Computed values

## amorphous SiO2 with 4.1 OH/nm², reaction O-H* + CoCp2 → O-Co(C5H5)* + CpH (CoCp2 = bis(cyclopentadienyl)cobalt) at a full inhibitor layer of (dimethylamino)trimethylsilane (bound by SiMe3(NMe2) + H* → SiC3H9* + C2H7N; 2.8 per nm²), less one molecule per cell,, 1.45 nm² periodic slab, gas held at 10 Pa
transition-state theory on HSE06-D3(BJ)//r2SCAN+rVV10 results
remark: not checked against measurements; one patch of a glass that a learned potential made; the slab has a lower form; with estimated vibrations
Arrhenius activation energy Ea with the adsorbed state as initial state, T = 250 °C: 1.53 eV
log10(k/s⁻¹) from the adsorbed state at 250 °C: -3.9
log10(k_rev/s⁻¹) at 250 °C: 7.8
log10 of the reactive sticking coefficient at 250 °C: -13.7

## amorphous Si3N4 with 4.3 NH2 and 4.3 NH per nm², reaction N-H* + Ru(EtCp)(NC4H4) → N-Ru(EtCp)* + pyrrole (Ru(EtCp)(NC4H4) = (ethylcyclopentadienyl)(pyrrolyl)ruthenium), 1.16 nm² cell, gas at 10 Pa
transition-state theory on optB88-vdW//r2SCAN+rVV10 results
remark: r2SCAN+rVV10 missed its lab check on sticking probabilities; its edge-sharing tetrahedra may be unusually reactive; one patch of a glass that a learned potential made; the slab has a lower form
Arrhenius activation energy Ea with the adsorbed state as initial state, T = 250 °C: 1.07 eV
log10(k/s⁻¹) from the adsorbed state at 250 °C: 1.9
log10(k_rev/s⁻¹) at 250 °C: 13.0
log10 of the reactive sticking coefficient at 250 °C: -11.9

## bare Ru(0001) surface, reaction HfCp(NMe2)3 → C11H22HfN3* + H* (by C-H scission; HfCp(NMe2)3 = (cyclopentadienyl)tris(dimethylamido)hafnium) at a full inhibitor layer of methanethiol (bound by MeSH → CH3S* + ½ H2; 6.3 per nm²), less one molecule per cell,, 1.57 nm² periodic slab, gas held at 10 Pa
transition-state theory on optB88-vdW//r2SCAN+rVV10 results
remark: not checked against measurements; the inhibitors move aside, over an unknown barrier; with estimated vibrations
Arrhenius activation energy Ea with the adsorbed state as initial state, T = 250 °C: 0.63 eV
log10(k/s⁻¹) from the adsorbed state at 250 °C: 2.2
log10(k_rev/s⁻¹) at 250 °C: 9.6
log10 of the reactive sticking coefficient at 250 °C: -9.5

## bare W(110) surface, reaction Ta(NtBu)(NMe2)3 → Ta(NtBu)(NMe2)2* + NMe2* (Ta(NtBu)(NMe2)3 = (tert-butylimido)tris(dimethylamido)tantalum) at a full inhibitor layer of (dimethylamino)trimethylsilane (bound by SiMe3(NMe2) → SiC5H14N* + ½ H2; 2.0 per nm²), less one molecule per cell,, 1.48 nm² periodic slab, gas held at 10 Pa
transition-state theory on rev-vdW-DF2//r2SCAN+rVV10 results
remark: not checked against measurements; with estimated vibrations
Arrhenius activation energy Ea with the adsorbed state as initial state, T = 250 °C: 0.64 eV
log10(k/s⁻¹) from the adsorbed state at 250 °C: 6.9
log10(k_rev/s⁻¹) at 250 °C: 6.7
log10 of the gross forward rate per site in s⁻¹ at 250 °C, not corrected for the reverse reaction: 3.6